DFT results

| Crystal | Space group | Case | Method | Theoretical electronic band gap [eV] | experiment |
|---|---|---|---|---|---|
| rhombohedral graphite (C) | R-3m | +1.12% shear strain between [1-100] and [11-20] | r²SCAN+rVV10 | 0.00 | unstrained C (diamond, Fd-3m): band gap 5.4 eV (300 K) |
| MgTi2O5 | Cmcm | - | DFT-HSE06 | 4.53 | band gap 3.4 eV (pseudobrookite) |
| cubic TaC | - | under biaxial strain of -1.5% in the (110) plane | DFT-HSE06 | 0.00 | - |
| BaMnWO6 | P312 | +1% [11-20] uniaxial strain | WC | 1.56 | - |
| NaF | I4/mmm | - | vdW-DF2 | 4.94 | NaF (phase not stated): band gap 11.5 eV (single crystal, direct) |
| Fr2AgInCl6 | Fm-3m | - | DFT-PBEsol | 0.80 | - |
| Ba3MgC4N8 | R-3m | - | DFT-HSE06 | 3.75 | - |
| InGa5As3Sb3 | P3m1 | under biaxial strain of +1.6% in the (0001) plane | DFT-HSE06 | 0.19 | - |